Calculated properties

r2SCAN meta-GGA gives a Zn atom (bonded to 4 O; 2.96 Å from the defect) at interstitial H (charge +1; as a hydroxyl; nearest metals Zn at 2.4 Å, In at 2.6 Å, In at 2.7 Å, Zn at 2.9 Å and Zn at 3.0 Å) in In-Ga-Zn oxide (amorphous, 1:1:2 metal atomic ratio) (remark: not checked against measurements; a learned potential made the glass; without the cell's charged background, about 0.2 eV higher per unit of positive charge; with the core hole its sign may differ) an initial-state Zn 1s binding-energy shift (relative to its element's mean in the defect-free film) of 0.66 eV and an initial-state Zn 1s binding-energy shift (relative to the same atom without the defect) of 0.20 eV.

r2SCAN meta-GGA predicts that an O vacancy with added 2 H near the interface of amorphous HfO2 on amorphous SiO2 (model 2) (1.0 Å into the amorphous HfO2 from interface 1) (remark: one site in one model; the same calculation in HSE06 missed its lab check) has a transition level above valence band of amorphous HfO2 (+2/0) of 2.38 eV.

ωB97M-V/SMD//B3LYP-D4 predicts that the cleavage of the In–As bond by HF in water for the In(OH)2(H2O)-AsH2 cluster model of InAs (extra explicit waters: 2, etchant: 1 M, path: new group binds to the metal first) (remark: this method missed its lab check; the metal has fewer neighbors than in many solids, so may react far more easily than its film; the metal may hold too few waters; ωB97M-V's barriers on metals are below measured ones) has a Gibbs energy barrier at 25 °C (largest rise from the reactants or any minimum reached first) of 102.6 kJ/mol and a log10 of the Eyring rate per bond in s⁻¹ (25 °C, 1 mol/L of etchant) of -5.2.

G₀W₀@r²SCAN + r²SCAN relaxation energies gives a Ru atom occupying an In lattice site (RuIn) in InAl3P4 (P-43m, no. 215) (atomically ordered alloy) (remark: less sure for a partly filled d or f shell; the host's gap may be too narrow; not converged with the cell's size; not checked against measurements) a transition level above valence band (+1/0) of 1.30 eV.

PBE0-D3(BJ)//ωB97X-D3(BJ) predicts that the product complex of the gas-phase silylation Ru(acac)2(CO)2 + SiH2Cl2 → Ru(SiHCl2)(acac)(CO)2 + Hacac (singlet; Hacac: acetylacetone (enol), acac: acetylacetonate) (remark: not checked against measurements) has an enthalpy at 298 K relative to the separated reactants of -86.6 kJ/mol.

ωB97M(2) with measured sublimation enthalpies predicts that the reaction WCl5(g) + 5/2 SiH4(g) → W(s) + 5/2 SiCl2(g) + 5 H2(g), per W atom deposited (remark: the same calculation in ωB97M-V missed its lab check) has a reaction enthalpy at 298 K of 0.17 eV.

LC-ωPBE-D3(BJ)/SMD//B3LYP-D4 gives the aqueous cleavage of the Si-Ge bond of SiH2(GeH3)-GeH3 (a cluster model of SiGe) by HF (4 further explicit waters, etchant at 1 mol/L, associative path) (remark: this method missed its lab check; a structure keeps a stray imaginary mode) a Gibbs energy of the second intermediate relative to the separated reactants (with the bond broken and a new group on the center, 25 °C) of 114.3 kJ/mol.

HSE06 on r²SCAN geometries gives an O atom (bonded to 3 Ga; 2.78 Å from the defect) at interstitial H (charge -1; as a hydroxyl; nearest metals Ga at 2.4 Å, Ga at 2.5 Å, Ga at 2.7 Å, Ga at 2.7 Å and Ga at 2.8 Å) in Ga2O3 (amorphous) (remark: such values missed their lab check; a learned potential made the glass; metals trap two of the electrons) a quadrupole coupling C_Q of ¹⁷O of 5.67 MHz.

r²SCAN on HSE06 geometries predicts that the Zr-K pair (Zr_Si–K_i) in alpha-quartz SiO2 (P3221, no. 154) (charge 0, spin 1/2, about C1 symmetry, nucleus: K with 8 O at 2.43 to 3.04 Å, part of the defect, 3.22 Å from the atom with the most spin) (remark: this charge is never the stable one) has a quadrupole coupling eQVzz/h of ³⁹K of -5.12 MHz and a net spin on the atom (in its Voronoi cell) of 0.010 electrons.

HSE06 on r²SCAN geometries predicts that an H atom (neighbours In at 1.80 Å (which has 5 O), In at 2.03 Å (5 O); nearest O at 2.66 and 2.69 Å) at an O vacancy holding one H (charge -1; as H on metal; the missing O was bonded to 2 In and 2 Ga; nearest metals In at 1.9 Å, Ga at 2.1 Å, In at 2.2 Å, Ga at 2.3 Å and Ga at 3.4 Å) in indium gallium oxide (amorphous, 2 In per 1 Ga) (remark: such values missed their lab check, which had only other elements; a learned potential made the glass; it may ionize in a larger cell; metals trap two of the electrons, and in HSE06 such forms are almost never as stable as charge +1; includes a lasting rearrangement of the glass) has a quadrupole coupling C_Q of ²H of 0.076 MHz and a field-gradient asymmetry η of 0.07.

rev-vdW-DF2 gives the splitting of surface-bound cyclo[C(CH2CO)CHCHCHCH] into the adsorbed fragments cyclo[C(CH2)CHCHCHCH] and CO on iridium (100) a C-C distance in the transition state (breaking bond) of 2.07 Å, a magnitude of the transition state's imaginary frequency (rigid slab) of 490 cm-1, a net Bader charge on the adsorbate in the transition state of -0.32 e and a zero-point correction to the forward barrier of -0.07 eV.

r²SCAN with semicore states gives an O atom (bonded to 2 In and 1 Ga at 1.90 to 2.07 Å) in In-Ga-Zn oxide (amorphous, 2:1:1 metal atomic ratio) (defect-free, melt-quenched sample 8) (remark: such values missed their lab check; a learned potential made the glass) a quadrupole coupling C_Q of ¹⁷O of 4.60 MHz.